First-principles data

| formula | system | method | remark | large-signal εr (E ∥ c, ±1 MV/cm) | ΔPc at 1 MV/cm (E ∥ c, stiffer sense) [μC/cm2] | volumetric energy density stored at a c-axis bias of 1 MV/cm of the stiffer polarity [J/cm³] | induced polarization P_ind at E = 1 MV/cm (along c, softer polarity) [μC/cm2] | energy stored per unit volume at 1 MV/cm with the field along c in the more easily polarised sense [J/cm³] |
|---|---|---|---|---|---|---|---|---|
| rutile TiO2 with 1 Ti replaced by Ba and 1 oxygen vacancy in a supercell of 16 formula units | lowest-energy ordering found, stress-free lattice, symmetry P1, ideal rutile axes chosen so that a ≤ b, single domain, mechanically clamped response at 0 K | r2SCAN+rVV10 with PBEsol's Born charges and ε∞ | this method missed its lab check; the rutile cell is partly reconstructed; the rutile cell can't hold a distortion that may lower it; the cell is polar, so this may be a frozen ferroelectric's response; undoped rutile TiO2 comes out much too soft | 75.4 | 6.47 | 3.22 | 6.70 | 3.37 |